First-principles data

| compound | case | method | remark | result |
|---|---|---|---|---|
| fluorinated monoclinic HfO2(-111), with 18.3 F per nm² | O atom (bonded to O and 3 Hf of the surface) of adsorbed atomic O, coverage 0.76 per nm² | r2SCAN ΔSCF on r2SCAN+rVV10 geometries | not checked against measurements; the surface is metastable, as it has a lower form; a bond of the surface opens | ΔBE_initial(O 1s) vs. O bonded to 2 H in H2O(g) 4.70 eV |
| amorphous Al2O3 on amorphous InGaZn4O7 | O atom (bonded to 1 H at 0.99 Å, 1 Zn at 1.97 Å and 1 In at 2.16 Å; bonded to the added H; 6.3 Å into the amorphous InGaZn4O7 from the interface) at N on O's site with added H (charge +3; spin moment 1 μB; 5.8 Å into the amorphous InGaZn4O7 from the interface) in a stack | PBEsol ΔSCF on HSE06 geometries | atoms' shifts narrowly missed their lab check; one small model of the interface; includes a wider rearrangement of the stack; atoms move off their sites | initial-state O 1s binding energy shift relative to the same atom in the defect-free structure 1.21 eV; ΔE_B^final(O 1s), screening term only, vs. the same atom without the defect 0.69 eV |
| α-cristobalite SiO2(101) surface with 4.9 single silanol groups per nm² | O atom (in C9H24N3O3Zr; bonded to O and C; accepting 2 H bonds from O) of the adsorbed product of the step O-Zr(NEtMe)3* + O3 → O-Zr(NEtMe)2(NMeCHMe-OOOH)* (earlier: Zr(NEtMe)4 binds at O-H and loses NEtMe as HNEtMe), coverage 0.61 × 10¹⁴ cm⁻² | r2SCAN ΔSCF on r2SCAN+rVV10 geometries | not checked against measurements; the product may have lower forms | initial-state O 1s CLS vs O bonded to O in O3(g) -0.93 eV |
| hydroxylated hexagonal La2O3(0001), with 10.0 OH per nm² | surface O atom (bonded to H and 2 La, and to Hf of the adsorbate; 0.1 Å below the adsorbate-free surface's top heavy atom) beside the adsorbed product of the step O-Hf(C5H5)(NMe2)2* + H2O → O-Hf(C5H5)(NMe2)(OH)* + HNMe2 (earlier: HfCp(NMe2)3 binds at O-H and loses NMe2 as HNMe2), coverage 0.83 per nm² | r2SCAN ΔSCF on r2SCAN+rVV10 geometries | its lab check passed, but had no case like this; one of several forms of this termination; the surface is metastable, as it has a lower form; the substrate's O line converged slowly; the product may have lower forms | initial-state O 1s chemical shift referenced to the substrate signal 1.58 eV |